DFT results

4H-SiC, defect pair of a substitutional vanadium impurity at the silicon site and a substitutional fluorine impurity at the carbon site, 4H polytype, charge +3, spin 1/2, on the quasi-cubic site of C and the quasi-cubic site of Si, about C1 symmetry, nucleus: C with 3 Si at 1.86 to 1.92 Å and 1 V at 1.89 Å, 1.89 Å from the atom with the most spin by PBEsol on HSE06 geometries => isotropic ¹³C hyperfine coupling a -11.4 MHz, axial ¹³C hyperfine coupling b (A∥ = a + 2b) -1.09 MHz, net spin on the atom (in its Voronoi cell) -0.020 electrons